Formula  System  Functional  Remark  Result
aqueous conversion of [Zr(C3H6NO3)(OH)3(H2O)] (distorted octahedral, singlet, ligand bound by 1 amine N and 1 carboxyl O, protonated at alcohol O) to [Zr(C3H6NO3)(OH)3(H2O)2] (octahedral, singlet, ligand bound by 1 carboxyl O, protonated at alcohol O)  balanced by liquid water; ligand, in any protonation state: L-serinate  PBE0-D3(BJ)/SMD//B3LYP-D4 with no outer waters  not checked against measurements  standard Gibbs energy change (ΔG°, 25 °C) 16.2 kJ mol⁻¹
Si-I  interstitial chromium paired with substitutional gallium, total magnetic moment 4 μB for q = +1 and 5 μB for q = 0  r2SCAN  such values missed their lab check  Franck–Condon shift dFC in charge state +1, from the geometry of charge state 0 0.05 eV; electron–phonon coupling strength (Huang–Rhys factor) in charge state +1, from the geometry of charge state 0 2.4; ħΩ (charge +1, +1/0 configuration coordinate) 20 meV; Franck–Condon shift dFC in charge state 0, from the geometry of charge state +1 0.06 eV; electron–phonon coupling strength (Huang–Rhys factor) in charge state 0, from the geometry of charge state +1 2.6; ħΩ (charge 0, +1/0 configuration coordinate) 21 meV
Pca2₁ HfO2 with 6.25% Sc on cation sites and 3.12% H on anion sites  cell and ions relaxed to zero stress, single Hf30Sc2O62H2 SQS cell, single-domain state, 1 along the long axis, 3 along P measured from the fluorite phase  HSE06  not checked against measurements  stiffness coefficient C44 94 GPa; stiffness coefficient C55 89 GPa; stiffness coefficient C66 128 GPa
rock-salt MgO  vacant magnesium site paired with scandium at the magnesium position, charge 0, spin 1/2, about Cs symmetry, nucleus: O with 5 Mg at 2.14 to 2.22 Å, with the most spin  PBEsol on HSE06 geometries  HSE06, which gave the structure, may spread the hole too far  ¹⁷O Fermi contact term -22.2 MHz; anisotropic ¹⁷O hyperfine coupling constant b (A∥ = a + 2b) -67.5 MHz; ¹⁷O quadrupole coupling constant -7.83 MHz; spin density integrated over the atom's Voronoi cell 0.462 electrons
amorphous GeS2  reaction S-S + HBr → S-Br + H-S of one molecule with one S-S bond, lowest found in a search over such bonds  r²SCAN+rVV10  barely checked against measurements; a learned potential made the glass; probably about 0.2 eV too low, to judge by coupled cluster on molecules  ETS (vs. free gas + empty glass) 0.59 eV
hexagonal La2O3(0001) hydroxylated to 10.0 OH groups/nm²  surface O atom (bonded to O and 5 La; 3.5 Å below the adsorbate-free surface's top heavy atom) beside reacted ClF3 (split into ClF2 (on La) and F (on La)), 0.83 nm⁻² coverage  r²SCAN+rVV10  one of several forms of this termination; the surface is metastable, as it has a lower form; other products may be lower  O-O bond distance 1.46 angstrom; minimum bond distance r_min(O–La) 2.46 angstrom; maximum O–La bond length 2.88 angstrom
α-Al2O3  hafnium at the aluminum position paired with germanium at the aluminum position, most stable geometry for each charge state  HSE06  not checked against measurements  relaxation volume in charge state -2 with the Fermi level at the valence band maximum 28.6 Å^3; relaxation volume at charge -2, Fermi level at the bottom of the conduction band 12.2 Å^3; formation energy shift per percent of tensile biaxial (001) strain, q = -2, at EF = EV -1147 meV/%; formation energy change per unit tensile strain under [100] uniaxial stress, q = -2, EF at the valence band maximum -402 meV/%
monoclinic ZrO2  germanium at the zirconium position paired with gallium at the zirconium position, charge 0, spin 1/2, about C1 symmetry, nucleus: Zr with 7 O at 2.09 to 2.25 Å, 3.36 Å from the atom with the most spin  DD-PBE0 on HSE06 geometries  a lower, rearranged state exists; the isotropic part lacks core polarization  ⁹¹Zr anisotropic hyperfine coupling constant b (A∥ = a + 2b) 0.21 MHz
wurtzite GaN  interstitial rhodium, charge state +1, S = 1, approximately C_3v symmetry  DD-PBE0 on HSE06 geometries  -  total spin-up minus spin-down population of the Ga atoms 0.09 electrons; total spin-up minus spin-down population of the N atoms 0.54 electrons; total spin-up minus spin-down population of the Rh atoms 1.38 electrons
(0001) surface of β-Si3N4 terminated by NH2 (6.0 nm⁻²) and NH (6.0 nm⁻²)  etch step (*N)2(*NH)Sn(NH2) + HCl(g) → (*N)2(*NH)SnCl + NH3(g) (HCl replacing NH2; Sn in place of the reacting Si atom), computational cell spanning 1.50 nm² in the surface plane  HSE06-D3(BJ)//r²SCAN+rVV10 with a CCSD(T) cluster correction  r2SCAN+rVV10 missed its lab check on barriers; a higher saddle may lie on the way; the saddle covers only a later part of the step; the saddle covers only part of the step  transition-state energy relative to the adsorbed products 0.33 eV
uncovered, distorted (100) face of TaN in its cubic phase  surface N atom (bonded to 5 Ta, and to W of the adsorbate; 0.5 Å below the adsorbate-free surface's top heavy atom) beside reacted W(NtBu)2(NMe2)2 (split into C10H24N3W (on N and Ta) and C2H6N (on Ta)), 0.65 nm⁻² coverage  PBEsol ΔSCF on r²SCAN+rVV10 geometries  its lab check passed, but had no case like this; the thin slab distorts; the surface is metastable, as it has a lower form; the slab is probably too thin, so it may be 0.4 eV off; other products may be lower  N 1s BE (vs. EF, one-point calibration to experiment) 398.55 eV; N 1s core-level shift with respect to the substrate line -0.09 eV
2H-MoS2 (space group P63/mmc) doped with 2.3×10²¹ cm⁻³ antimony occupying 6.25% of the sulfur sites  bulk layered material, ordered neutral dopants, lattice constants fixed at pristine r2SCAN+rVV10 values, SOC neglected  HSE06 on r²SCAN+rVV10 geometries  not checked against measurements; its carriers just fill a band of the ordered array, and might be free in a random alloy  conduction valley energy at K relative to the CB edge, undoped host 0.002 eV